RPBE gives vacancy-ordered double perovskite Cs2PbCl6 in Fm-3m (+2.25% uniaxial strain along [111]) (remark: doubtful) a directionally averaged hole effective mass (harmonic mean) of 2.258 mₑ.
PW91 predicts that FeCo3 in P4/mmm (ε_biax = -1% in the (100) plane) has an average DOS within approximately ±0.2 eV of the Fermi level of 1.067 states/eV per atom, an average band velocity magnitude at EF of 3.109 10⁵ m/s, an electron spin polarization in an energy window around EF of -65.77 % and a maximum site-projected spin moment of 2.579 μ_B.
GGA-PBEsol predicts that Mn2NF2Cl in Pmmm (remark: not the ground state) has a computed band gap Eg of 0.00 eV.
WC predicts that Pd3Cu in Cmmm (remark: doubtful) has an average band velocity magnitude at EF of 3.314 10⁵ m/s.